Within GGA-PBE, wolframite-type ScTaO4 (space group P2/c) (-1.5% uniaxial deformation along [100]) is found to have an energy relative to the unstrained cell of 1.395 meV/atom and a uniaxial stress, positive in tension of -2.288 GPa. SnSiO4 (space group Cmmm) (-1% biaxial strain in the (010) plane) was studied in HSE06@PBE, where its computed band gap equals 4.3 eV. Within SevenNet-l3i5 (machine-learned potential), FeNiCdPb (space group P4mm) is found to have a volume of 17 Å³ per atom. alpha-quartz GeO2 (space group P3221) (-1.2% biaxial strain in the (0001) plane) was studied in GGA-PBE, where its energy relative to the unstrained cell equals 1.233 meV/atom and its mean in-plane stress, positive in tension equals -0.848 GPa.